| formula | case | method | remark | formation energy at the electrode Fermi level, referenced to dhcp La and hcp Hf [eV] |
|---|---|---|---|---|
| La_Hf in a-HfO₂ between platinum electrodes with (111) surfaces | in the a-HfO₂ dielectric, 8.9 Å from the terminating plane of the electrode at interface 2, first shell of 7 O, density per area 9.9×10¹³ cm⁻² | r²SCAN | one site in one model; includes a wider rearrangement of the stack; not checked against measurements | 0.06 |